When the point defect Cu(Ni) in cubic ScMnNi4 intermetallic (F-43m, #216) (1-in-16 replacement) is calculated with r²SCAN, the lattice constant a is 6.739 Å, the mean distance from the doped site to its 6 nearest neighbours is 2.392 Å and the change in volume per atom is 0.426 %.
When orthorhombic hafnium cobalt silicide HfCoSi (Pnma, #62) is calculated with r2SCAN+rVV10, the density of states within about 0.4 eV of the Fermi level is 0.634 states/eV per atom.
We ran HSE on a (110) slab of monoclinic aluminum niobium oxide AlNbO4 (C2/c, #15) (8.6-Å-thick slab) and found that its surface energy is 1.46 J/m².
When monoclinic titanium antimonide Ti11Sb5 (C2, #5) is calculated with GAM, the density of states within about 0.4 eV of the Fermi level is 1.049 states/eV per atom.